First-principles data

GFN1-xTB (tight binding) run on AlB3N2As2 [No. 160] (remark: doubtful: the gap is so narrow that the bands may be crossed or inverted) finished: theoretical min. direct gap = 0.143 eV